DFT results

1. SnS2 monolayer on a polar single-layer CuBiP2S6 substrate, commensurate √3×√3/1×1 stack, 30° relative rotation, matching strain applied to the polar layer, its dipole moment directed away from SnS2, which faces its copper-free side: optB86b-vdW (remark: not checked against measurements) VB edge position relative to E_vac on the upper side -6.446 eV, vacuum-aligned CBM (top-side vacuum reference) -5.371 eV